DFT results

Formula & System & Functional & Remark & Result \\
\hline
hydroxylated (-111) facet of monoclinic HfO2 holding 2.3 H2O molecules per nm² alongside 2.3 terminal and 2.3 bridging OH groups per nm² & band of the wag of OH2 bonded to Hf (mixed with the rock of OH2 bonded to Hf; the higher in wavenumber of 2 such; 3 modes per cell), simulation cell of 1.3 nm² & DFT-PBEsol & not checked against measurements & out-of-plane IR intensity per cell 170 km/mol \\
clean β-Si3N4(0001) slab & band of the C-H stretch of CH2 bonded to C and N (the 3rd highest in wavenumber of 3 such; one mode per cell) at the reacting site after the step Hf(NEtMe)4 → Hf(NEtMe)3* + NEtMe*, simulation cell of 1.5 nm² & DFT-PBEsol & not checked against measurements; the product may have lower forms; rough, from few k-points & per-cell infrared absorption intensity summed over x and y in the surface plane 540 km/mol \\
otherwise H-passivated (110) surface of Si & band of the bend of SiH bonded to three Si (4 modes per cell) at the reacting site after the step SiH2Cl2(g) → SiH2Cl* + Cl* (at two bonded surface atoms (bare Ge and bare Ge)), simulation cell of 1.3 nm² & rev-vdW-DF2 & not checked against measurements; the product may have lower forms & out-of-plane IR intensity per cell 2.9 km/mol \\
amorphous SiO2 with 4.1 OH per nm² & band of the Si-O stretch of OH bonded to Si (mixed with the motion of the slab's own bonds; bend of OH bonded to Si; one mode per cell) at the reacting site after the step O-H* + Si2Cl6 → O-Si(SiCl3)Cl2* + HCl (SiCl3 = trichlorosilyl), 1.5 nm² cell & DFT-PBEsol & not checked against measurements; one small patch, and a learned potential made the glass; the product may have lower forms; less sure, as it couples to atoms that were held; rough, from few k-points & per-cell infrared absorption intensity summed over x and y in the surface plane 57 km/mol \\
clean Co(0001) & band of the umbrella of CH3 bonded to C (one mode per cell) at the reacting site after the step EtSH → SEt* + H* (EtSH dissociates at a bond to H), simulation cell of 0.8 nm² & r2SCAN+rVV10 & not checked against measurements; the product may have lower forms & out-of-plane IR intensity per cell 1.1 km/mol \\
(0001) face of 4H-SiC with each surface silicon capped by a single hydrogen atom & band of the symmetric Mo-O stretch of O bonded to Mo (one mode per cell) at the reacting site after the step Si-H* + MoO2Cl2 → Si-MoO2Cl* + HCl, simulation cell of 1.0 nm² & rev-vdW-DF2 & not checked against measurements; the product may have lower forms & out-of-plane IR intensity per cell 5.1 km/mol \\
clean Ru(0001) & band of the rock of CH2 bonded to C and S (mixed with the rock of CH3 bonded to C; one mode per cell) at the reacting site after the step EtSH → SEt* + H* (EtSH dissociates at a bond to H), simulation cell of 1.0 nm² & r2SCAN+rVV10 & not checked against measurements; the product may have lower forms & out-of-plane IR intensity per cell 0.0 km/mol \\
bare α-Al2O3(0001) slab & band of the antisymmetric C-H stretch of CH3 bonded to Si (the lower in wavenumber of 2 such; 2 modes per cell) at the reacting site after the step SiMe3(NMe2) → SiMe3* + NMe2*, simulation cell of 1.4 nm² & r2SCAN+rVV10 & not checked against measurements; the product may have lower forms & out-of-plane IR intensity per cell 7.4 km/mol \\
AlN(10-10), with one NH2 on each top Al and one H on each top N & band of the C-H stretch of CH2 bonded to C and N (the 2nd highest in wavenumber of 3 such; one mode per cell) at the reacting site after the step N-H* + Hf(NEtMe)4 → N-Hf(NEtMe)3* + HNEtMe, 0.9 nm² cell & r2SCAN+rVV10 & not checked against measurements; noisy force constants; the product may have lower forms & out-of-plane IR intensity per cell 21 km/mol \\
fluorinated MgO(111), with 13.1 bridging F per nm² & band of the antisymmetric Mg-F stretch of F bonded to three Mg (mixed with the motion of the slab's own bonds; 15 modes per cell), simulation cell of 0.9 nm² & rev-vdW-DF2 & not checked against measurements & out-of-plane IR intensity per cell 0.0 km/mol \\
Ge(100)-(2×1), with one H on each dimer atom & band of the skeletal bend at N bonded to two C and Hf (mixed with the skeletal bend at Hf bonded to Ge and three N; N-C stretch of CH3 bonded to N; the highest in wavenumber of 3 such; one mode per cell) at the reacting site after the step Ge-H* + Hf(NEtMe)4 → Ge-Hf(NEtMe)3* + HNEtMe, 1.3 nm² cell & r2SCAN+rVV10 & not checked against measurements; this method's intensities are noisy on Si and Ge, and weak ones by twofold or more; the product may have lower forms & out-of-plane IR intensity per cell 10 km/mol \\
Si0.5Ge0.5(100)-(2×1) with the single dangling bond of every dimer atom passivated by H & band of the bend of GeH bonded to two Ge and Si (mixed with the bend of GeH bonded to Ge and two Si; 2 modes per cell), simulation cell of 1.2 nm² & DFT-PBEsol & not checked against measurements; one random arrangement of the alloy & out-of-plane IR intensity per cell 0.3 km/mol \\